First-principles data

PuB2C (space group #166) by PBEsol+SOC → D(E) averaged from about 0.4 eV below to about 0.4 eV above E_F 1.098 states/eV per atom, largest on-site spin moment 4.089 μB, largest orbital moment magnitude on any atom 2.380 μB
Sr2Zn3SnGe4 (space group #115), Ge_Zn^0 defect (5-fold site), 30-atom cell by GAM → D(E) averaged from about 0.4 eV below to about 0.4 eV above E_F 0.299 states/eV per atom
Ca4AsP7 (space group Cm) by DFT-HSE06 → D(E) averaged from about 0.4 eV below to about 0.4 eV above E_F 0.134 states/eV per atom
Sc4BiSe2 (space group P21/m) by DFT-r2SCAN → D(E) averaged from about 0.4 eV below to about 0.4 eV above E_F 0.620 states/eV per atom
CaHf2Ir2 (space group #69) by DFT (LDA) → D(E) averaged from about 0.4 eV below to about 0.4 eV above E_F 0.610 states/eV per atom
V7Al (space group #166), Ge_Al defect, 1 in 4 by r²SCAN+SOC → D(E) averaged from about 0.4 eV below to about 0.4 eV above E_F 1.236 states/eV per atom
BaPdP (space group P213), neutral Pd-on-P antisite, 24-atom cell by DFT-HSE06 → D(E) averaged from about 0.4 eV below to about 0.4 eV above E_F 0.346 states/eV per atom
NbPtSi (space group #62), Co_Pt defect, 12.5% Co by AM05 → D(E) averaged from about 0.4 eV below to about 0.4 eV above E_F 0.574 states/eV per atom
Rh4Ge3Si (space group #6), Al_Ge defect (site 3 of 3), 1 in 12 by r²SCAN+SOC → D(E) averaged from about 0.4 eV below to about 0.4 eV above E_F 0.406 states/eV per atom
Fe5Si (space group #164), Al_Si defect, 1 in 6 by DFT-PBEsol (remark: doubtful: the average over energy may be far from the value at the Fermi level itself, and can even change the other way) → D(E) averaged from about 0.4 eV below to about 0.4 eV above E_F 0.890 states/eV per atom, near-E_F spin polarization 1.28 %
MgZr3N (space group #221), P_N defect, 1 in 8 by DFT (LDA) → D(E) averaged from about 0.4 eV below to about 0.4 eV above E_F 0.616 states/eV per atom
A15 Nb3Te, Al_Nb defect, 1 in 24 by HSEsol → D(E) averaged from about 0.4 eV below to about 0.4 eV above E_F 0.404 states/eV per atom
PuOsB2 (space group #62) by HISS → D(E) averaged from about 0.4 eV below to about 0.4 eV above E_F 0.176 states/eV per atom, near-E_F spin polarization 23.40 %, largest on-site spin moment 4.357 μB
MnFe4Co2 (space group #42), Ga_Co defect (site 2 of 2), 25% Ga by DFT-PBEsol → D(E) averaged from about 0.4 eV below to about 0.4 eV above E_F 1.062 states/eV per atom, near-E_F spin polarization 2.94 %, net μ_spin per cell 23.38 μB, largest on-site spin moment 2.536 μB
Ca3Rh8In (space group #8), V_Ca^0 defect (next to 3 Ca, 1 In and 12 Rh), 36-atom cell by rev-vdW-DF2 → D(E) averaged from about 0.4 eV below to about 0.4 eV above E_F 1.125 states/eV per atom
WSi7GeC7 (space group Cm), close pair by r²SCAN+SOC → D(E) averaged from about 0.4 eV below to about 0.4 eV above E_F 0.169 states/eV per atom
Pd3PtP2Te6 (space group #164) by optB88-vdW → D(E) averaged from about 0.4 eV below to about 0.4 eV above E_F 0.402 states/eV per atom
Mn2FeSi (space group I4/mmm), As substituting for Si, 1 in 8 by DFT-PBEsol (remark: doubtful) → D(E) averaged from about 0.4 eV below to about 0.4 eV above E_F 0.874 states/eV per atom, near-E_F spin polarization 74.29 %, net μ_spin per cell 17.05 μB, largest on-site spin moment 2.438 μB
Ti3NbMoAl3 (space group #99), Ga_Al defect (next to 4 Al, 4 Nb and 4 Ti), 1 in 12 by DFT-r2SCAN → D(E) averaged from about 0.4 eV below to about 0.4 eV above E_F 0.867 states/eV per atom
Zr6AlGaP (space group #174) by AM05 → D(E) averaged from about 0.4 eV below to about 0.4 eV above E_F 0.985 states/eV per atom
Cd6SSe5 (space group #65), H_i^0 defect, 24-atom cell by LAK → D(E) averaged from about 0.4 eV below to about 0.4 eV above E_F 0.067 states/eV per atom
L21 HfNi2Al by DFT-HSE06 → D(E) averaged from about 0.4 eV below to about 0.4 eV above E_F 0.494 states/eV per atom
Hf2Pt9Ga (space group P4/mmm) by rMS-RPBEl → D(E) averaged from about 0.4 eV below to about 0.4 eV above E_F 0.371 states/eV per atom
Sr2Pt3AuSi4 (space group #115), V_Au^0 defect, 40-atom cell by DFT-PBEsol → D(E) averaged from about 0.4 eV below to about 0.4 eV above E_F 0.442 states/eV per atom
Cr3Si-type Ti3Pt, Cd_Ti defect, 8.33% Cd by DFT-r2SCAN → D(E) averaged from about 0.4 eV below to about 0.4 eV above E_F 1.078 states/eV per atom
ZrCuGa (space group #216) by rev-vdW-DF2 → D(E) averaged from about 0.4 eV below to about 0.4 eV above E_F 0.223 states/eV per atom
Zr3Ta2WC6 (space group P1) by SCAN+rVV10 → D(E) averaged from about 0.4 eV below to about 0.4 eV above E_F 0.292 states/eV per atom
TiPt9Pd2 (space group #123), Ag_Pd defect, 1 in 4 by r²SCAN+rVV10 → D(E) averaged from about 0.4 eV below to about 0.4 eV above E_F 0.967 states/eV per atom
silver(II) sulphate (space group #2), V_O^0 defect (site 2 of 4), 36-atom cell by DFT-r2SCAN → D(E) averaged from about 0.4 eV below to about 0.4 eV above E_F 0.282 states/eV per atom
V2W3N5 (space group #8), v_V^0 defect (site 1 of 2), 30-atom cell by DFT-HSE06 → D(E) averaged from about 0.4 eV below to about 0.4 eV above E_F 0.259 states/eV per atom
Ba3LaO4 (space group #2) by DFT-HSE06 → D(E) averaged from about 0.4 eV below to about 0.4 eV above E_F 0.208 states/eV per atom
fluorite-type AuIn2, Mg_Au defect, 1 in 8 by DFT-r2SCAN → D(E) averaged from about 0.4 eV below to about 0.4 eV above E_F 0.334 states/eV per atom